First-principles data

Compound; Symmetry; Case; Functional; Remark; Result
Mg-Pd-Cu compound MgPd2Cu; P4/mmm; Pt incorporated on the Pd sublattice, sublattice concentration 1/16; r2SCAN; -; energy of substitution -0.2 eV
Mg-Pt-Cu-In compound MgPtCuIn; F-43m; -; SevenNet-0 (machine-learned potential); -; atomic volume 17 A^3/atom
YI3 (yttrium iodide); -; neutral vacant I site (2-fold site) in a sheet, supercell of 32 atoms; HSE06; doubtful; ionization potential (IP) 4.5 eV
Co-Ni-Cu-Al compound CoNi2Cu2Al5; P4mm; -; PBEsol+DMFT; -; "long-time d-shell moment in the paramagnet (maximum over sites) 0.274 Bohr magnetons; max. d-shell μ_inst 1.313 Bohr magnetons; m*/m_band 1.344"
Sn5Ge4Si3; Cm; neutral vacant Si site (next to 3 Ge and 1 Si), supercell of 36 atoms; optB88-vdW; -; density of electronic states g(E) within roughly 0.4 eV on either side of the Fermi level 0.181 states/eV per atom
Ru-Ir compound RuIr; I41/amd; -; LDA; doubtful: it includes the strain energy of another functional's geometry; ΔH_f 0.0 eV per atom
α-Sn; Fd-3m; substitutional Al, 12.5% Al-doped; HSEsol; -; density of electronic states g(E) within roughly 0.4 eV on either side of the Fermi level 0.339 states/eV per atom
ordered ReO3-type FeZrF6; -; -; PBEsol+DMFT; -; "long-time d-shell moment in the paramagnet (maximum over sites) 3.912 Bohr magnetons; max. d-shell μ_inst 3.924 Bohr magnetons"
Zr3NbS8 (zirconium niobium sulfide); R-3m; -; rVV10; without LO-TO splitting; highest-frequency Γ mode without LO–TO splitting 328 cm-1
Sr3LaFe4O12 (strontium lanthanum iron oxide); Im-3m; neutral vacant O site, supercell of 40 atoms; HSE06; doubtful; cell spin magnetic moment 36 Bohr magnetons
Fe-Zn compound FeZn2; Cmcm; (010) slab, film thickness 13.9 Å; HSE06; doubtful: it includes the strain energy of another functional's geometry; surface energy per unit area 1.4 J m-2
β-ZnB4O7; -; Ge incorporated on the B sublattice (site 1 of 2), sublattice concentration 1/16; r2SCAN; -; "cell spin magnetic moment 1 Bohr magnetons; largest local spin magnetic moment μ_spin 0.371 Bohr magnetons"
ordered AlP0.5As0.5 (100) surface; Pca21; film thickness 6.8 Å; LDA; -; EA 4.2 eV
Th3P4-type Pa3As4; -; P incorporated on the As sublattice, sublattice concentration 1/16; mBEEF; doubtful: it includes the strain energy of another functional's geometry; energy of substitution -0.2 eV
SrZnO2 (strontium zinc oxide); P3121; -; r2SCAN+D3(BJ); -; harmonic mean of the directional hole effective masses 2.520 mₑ
Hf2ZrC2N; P3m1; (11-20) surface, 8.1 Å film; HSE06; -; WF 3.2 eV